Simulation summary

Sr$_{2}$NiIr$_{2}$ in P4/mbm by Meep, on r²SCAN -> contrast of the mask's dense lines 93.8 %, mask's difference in best focus between two pitches 13.0 nm
Ta4Co2N in Fd-3m by Meep, on r²SCAN -> contrast of the mask's dense lines 93.8 %, mask's difference in best focus between two pitches 7.4 nm
MgIr$_{3}$ in P6$_{3}$/mmc by Meep, on r²SCAN -> contrast of the mask's dense lines 93.4 %, mask's difference in best focus between two pitches 9.8 nm
LaScZn$_{4}$ in P6/mmm by Meep, on r²SCAN -> contrast of the mask's dense lines 92.0 %, mask's difference in best focus between two pitches 14.6 nm
Ca2IrO3 in Immm by Meep, on r²SCAN -> contrast of the mask's dense lines 99.9 %, mask's difference in best focus between two pitches 15.9 nm
CaGdAl4 in F-43m by Meep, on r²SCAN -> contrast of the mask's dense lines 93.1 %, mask's difference in best focus between two pitches 16.6 nm
Er$_{2}$NiGe in Amm2 by Meep, on r²SCAN -> contrast of the mask's dense lines 94.8 %, mask's difference in best focus between two pitches 8.0 nm
Fe$_{5}$Co in Cmmm by Meep, on r²SCAN -> contrast of the mask's dense lines 94.0 %, mask's difference in best focus between two pitches 16.1 nm
Ca$_{7}$Ge$_{3}$N$_{2}$ in Cmmm by Meep, on r²SCAN -> contrast of the mask's dense lines 94.5 %, mask's difference in best focus between two pitches 14.6 nm
Ca3NiGe3 in C2/m by Meep, on r²SCAN -> contrast of the mask's dense lines 94.6 %, mask's difference in best focus between two pitches 9.1 nm
CoIr$_{2}$ in Immm by Meep, on r²SCAN -> contrast of the mask's dense lines 92.9 %, mask's difference in best focus between two pitches 13.2 nm
Sc$_{4}$ZnS$_{2}$ in I4/mmm by Meep, on r²SCAN -> contrast of the mask's dense lines 96.0 %, mask's difference in best focus between two pitches 7.4 nm
Ti$_{2}$SiAsTe$_{2}$ in P$\bar{4}$m2 by Meep, on r²SCAN+rVV10 -> contrast of the mask's dense lines 94.0 %, mask's difference in best focus between two pitches 7.9 nm
Au in Fm-3m by Meep, on r²SCAN -> contrast of the mask's dense lines 99.4 %, mask's difference in best focus between two pitches 6.4 nm
BaSrNi2O6 in P-6m2 by Meep, on r²SCAN with the gap of HSE06 -> contrast of the mask's dense lines 99.2 %, mask's difference in best focus between two pitches 6.4 nm
Fe$_{3}$Pd$_{8}$ in C2/m by Meep, on r²SCAN -> contrast of the mask's dense lines 94.3 %, mask's difference in best focus between two pitches 14.1 nm
TbZnSn$_{2}$ in P4/nmm by Meep, on r²SCAN -> contrast of the mask's dense lines 92.6 %, mask's difference in best focus between two pitches 14.0 nm
Au$_{2}$Ga$_{3}$ in P6$_{3}$/mmc by Meep, on r²SCAN -> contrast of the mask's dense lines 93.9 %, mask's difference in best focus between two pitches 13.3 nm
full-Heusler Rh$_{2}$MnGe by Meep, on r²SCAN -> contrast of the mask's dense lines 96.5 %, mask's difference in best focus between two pitches 6.5 nm
Sr2Rh3Zn in R-3m by Meep, on r²SCAN -> contrast of the mask's dense lines 94.5 %, mask's difference in best focus between two pitches 11.4 nm
double perovskite Ba$_{2}$GdRuO$_{6}$ by Meep, on r²SCAN with the gap of HSE06 -> contrast of the mask's dense lines 99.8 %, mask's difference in best focus between two pitches 12.9 nm
TcCoGe$_{4}$ in I4/mcm by Meep, on r²SCAN -> contrast of the mask's dense lines 90.5 %, mask's difference in best focus between two pitches 10.1 nm